[r2SCAN+D3(BJ)] ordered Hf0.75Zr0.25S1.75Te0.25 [P3m1, No. 156], Ta incorporated on the Zr sublattice, on 1 of 4 sublattice sites: substitutional energy = 1.87 eV